Calculated properties

Calculations on Ta substituting for Sr (site 1 of 2) in Sr3SbO6 (R-3) (1 in 12) with PBEsol yield an electronic DOS in a window of about ±0.4 eV centered on the Fermi energy of 0.441 states/eV per atom.

Calculations on an As atom occupying a Te lattice site (site 4 of 4) in Pb<sub>4</sub>SnSTe<sub>4</sub> (Cm, no. 8) (1 out of 12) with r2SCAN+rVV10+SOC yield an energy of substitution of 0.88 eV.

Calculations on Cu<sub>4</sub>Mg<sub>2</sub>SiGeSe<sub>4</sub>S<sub>4</sub> (Amm2, no. 38) with SCAN yield a theoretical band gap E<sub>g</sub> of 0.99 eV.

With HSE06, we obtain for AgZnVO<sub>4</sub>(100) surface (I-4, no. 82) (7.6 Å thick film) a VBM depth below vacuum of 7.93 eV.

Calculations on the (100) surface of Ca2Rh2Zn (C2/c) (14.1 Å film) with vdW-DF3-opt2 yield an electronic DOS in a window of about ±0.2 eV centered on the Fermi energy of 0.551 states/eV per atom.

With PET-OMat-S (machine-learned potential), we obtain for the (110) surface of YbB6 (Pm-3m) (5.8 Å film) a surface energy γ of 2.38 J/m².

Calculations on the (100) surface of CaCo2B2N (I4/mmm) (3.4 Å film) with HSE06 (remark: doubtful) yield an E<sub>vac</sub> − E<sub>F</sub> of 3.84 eV.

With PBEsol+D3, we obtain for a sheet of Sn2SSe3 (Pmn21) (1 layer) (remark: doubtful) an electron affinity of 5.22 eV.

Calculations on the (110) surface of FrAt (Pm-3m) (16.5 Å film) with TASK yield a VBM depth below vacuum of 4.88 eV.

With PET-OMAD-S (machine-learned potential), we obtain for Ag<sub>8</sub>In<sub>3</sub>(100) surface (C2/m, no. 12) (9.0 Å thick film) a surface energy γ of 1.06 J/m².

With HSE06, we obtain for a Zr atom occupying a Hf lattice site in HfTi<sub>5</sub>N<sub>5</sub> (C2/m, no. 12) (1 out of 4) (remark: doubtful: it includes the strain energy of another functional's geometry) an energy of substitution of 0.07 eV.

Calculations on a Si atom occupying an Al lattice site (site 2 of 6) in AgCu<sub>3</sub>Al<sub>6</sub> (P3m1, no. 156) (1 out of 18) with r²SCAN yield an energy of substitution of 1.00 eV.

Calculations on a Zr atom occupying a Ta lattice site in 2H-tantalum disulphide (1 out of 8) with SevenNet-l3i5 (machine-learned potential) (remark: doubtful: it includes the strain energy of another functional's geometry) yield an energy of substitution of -0.62 eV.

Calculations on Co<sub>3</sub>Pt<sub>4</sub>Ni (I4/mmm, no. 139) with r²SCAN yield a lattice parameter along the a axis of 3.807 Å, a lattice constant c of 14.69 Å, a crystallographic density D<sub>x</sub> of 15.85 g/cc, a ⟨d<sub>NN</sub>⟩ of 2.636 Å and a minimum atomic pair distance r<sub>min</sub> of 2.634 Å.

With BEEF-vdW, we obtain for a Ge atom occupying an In lattice site in MgLaZn<sub>2</sub>In (I-4m2, no. 119) (1 out of 5) an electronic DOS in a window of about ±0.4 eV centered on the Fermi energy of 0.542 states/eV per atom.

Calculations on tin(IV) oxide(001) surface (Fd-3m, no. 227) (8.9 Å thick film) with r2SCAN+rVV10 yield a VBM depth below vacuum of 6.54 eV. In the lab, SnO2 (P42/mnm) shows an ionisation energy of 7.9 eV (valence band maximum relative to vacuum).

Calculations on CrCo2Ge (Cmmm) with PBEsol yield a net magnetic moment μ of 1.00 μB/atom.

Calculations on a neutral Ni-on-Mn antisite in MnFePtNi (Imm2, no. 44) (relative to the pure elements, supercell of 32 atoms) with PBEsol yield an E<sub>form</sub> of 0.20 eV.

With PBEsol, we obtain for Rh<sub>2</sub>Ge(100) surface (Pnma, no. 62) (5.4 Å thick film) a surface energy γ of 1.98 J/m².

Calculations on a Bi atom occupying a Se lattice site (site 4 of 5) in a sheet of Ga<sub>6</sub>Se<sub>5</sub>S (1 out of 15) with EV93 (remark: doubtful) yield an E<sub>vac</sub> − E<sub>F</sub> of 5.20 eV.

Calculations on the (100) surface of NiS2 (Pnnm) (18.1 Å film) with r²SCAN yield an electronic DOS in a window of about ±0.2 eV centered on the Fermi energy of 0.717 states/eV per atom.

With PBEsol, we obtain for a neutral Pt vacancy (12-fold site) in Pt2PdAl (Fmmm) (32-atom cell) an electronic DOS in a window of about ±0.4 eV centered on the Fermi energy of 0.586 states/eV per atom.

Calculations on Mg2HgSe2Te (Cmc21) with PBEsol yield an average volume per atom of 29.0 Å³/atom.

Calculations on a Zr atom occupying a Hf lattice site (site 2 of 4) in Hf<sub>4</sub>S<sub>3</sub>Se<sub>4</sub>Te (P3m1, no. 156) (1 out of 12) with rVV10 yield an electronic DOS in a window of about ±0.4 eV centered on the Fermi energy of 0.225 states/eV per atom.

Calculations on SrMgPd<sub>2</sub>Ga(100) surface (I-4m2, no. 119) (8.4 Å thick film) with LDA (remark: doubtful) yield an electronic DOS in a window of about ±0.2 eV centered on the Fermi energy of 0.518 states/eV per atom.

With r²SCAN, we obtain for the (11-20) surface of VNiGa (P63/mmc) (8.2 Å film) an E<sub>vac</sub> − E<sub>F</sub> of 4.97 eV.

Calculations on W<sub>3</sub>Ta<sub>2</sub>MoAl<sub>2</sub> (Pm, no. 6) with HSE06 yield a K<sub>0</sub> of 241 GPa.

Calculations on a Sb atom occupying a Si lattice site in Si<sub>2</sub>SSe<sub>3</sub> (Cm, no. 8) (25% Sb-doped) with r2SCAN+D3(BJ)-ATM yield a net spin magnetisation per cell of 1 Bohr magnetons and a largest local magnetic moment (spin contribution) of 0.218 Bohr magnetons.

Calculations on an Ag atom occupying a Hg lattice site in MgHgO<sub>2</sub> (R-3m, no. 166) (1 out of 13) with r²SCAN yield a theoretical width of the largest electronic gap close to E<sub>F</sub> of 2.381 eV and a theoretical energy gap between occupied and unoccupied states of 0.000 eV.

Calculations on a Ga atom occupying a Mn lattice site in K<sub>6</sub>MnTe<sub>4</sub> (P6<sub>3</sub>mc, no. 186) (1 out of 4) with r2SCAN+rVV10 (remark: doubtful: the moment doesn't fit the electron count, so bands are partly filled on this k-mesh) yield a net spin magnetisation per cell of 15.5 Bohr magnetons and a largest local magnetic moment (spin contribution) of 4.508 Bohr magnetons.

Calculations on CaB<sub>2</sub>C<sub>2</sub>(100) surface (I4/mcm, no. 140) (8.0 Å thick film) with LDA (remark: doubtful: it includes the strain energy of another functional's geometry) yield a surface energy γ of 2.69 J/m².

Calculations on an As atom occupying a Cu lattice site in copper(I) dicyanamide (Cmcm, no. 63) (1 out of 6) with DD-RSH-CAM yield a net spin magnetisation per cell of 2 Bohr magnetons and a largest local magnetic moment (spin contribution) of 0.758 Bohr magnetons.